First-principles data

- Cu3PSe4 (Pmn21): r2SCAN net spin moment 0.00 μ_B/atom
- FePO4 (Cmcm): r2SCAN+U ΔE_f -2.19 eV atom⁻¹ [measured: FePO4 (heterosite, Pnma): formation enthalpy -299.6 kcal/mol]
- YPS4 (I4_1/acd): derived from DFT (r2SCAN) band gap of the r2SCAN starting point for G0W0 2.54 eV
- Sr2P2Se6 (P21/c), (011) surface: r2SCAN γ_surf 0.25 J m-2
- ZnSiAsP (I2_12_12_1): HSE06 calculated bandgap energy 1.79 eV
- CaCuSF (P4/nmm): AFQMC on the volume (with the RPA's size correction) AFQMC bulk modulus 82.2 GPa, V_AFQMC 15.11 Å^3/atom, auxiliary-field quantum Monte Carlo correction to the volume 2.2 %
- (100) SiI2Br surface (C2/m): r2SCAN+rVV10 γ_surf 0.11 J m-2
- Rb2AsCl5 (I4mm): r2SCAN+rVV10 shear modulus 9 GPa, tensile modulus 23 GPa
- NaCa7 (Fm-3m): r2SCAN ρ 1.48 g/cm³, energy relative to competing phases 38 meV atom⁻¹, cohesive energy 1.93 eV atom⁻¹, electronic DOS g(E_F) 1.26 per eV per atom
- PdAl2 (Fm-3m): MS2 net spin moment 0.00 μ_B/atom
- W2Al (P42/mnm), (100) surface: r2SCAN work function 4.66 eV
- ZnBe2Te3 (Cc): r2SCAN+rVV10 ρ 5.34 g/cm³, energy relative to competing phases 9 meV atom⁻¹, cohesive energy 3.30 eV atom⁻¹
- CuGaGeS4 (I-4): r2SCAN+rVV10 ρ 4.01 g/cm³, energy relative to competing phases -6 meV atom⁻¹, cohesive energy 3.95 eV atom⁻¹ [measured: CuGaGeS4 (tetragonal): density 3.88 g/cm³ (calculated from lattice parameters, X-ray)]
- CuCr2O4 (I4_1/amd): r2SCAN+U shear modulus 83 GPa, tensile modulus 218 GPa
- Ni4Al (I4/m): r2SCAN ΔE_f -0.29 eV atom⁻¹
- Co3InC (Pm-3m): r2SCAN shear modulus 107 GPa, tensile modulus 274 GPa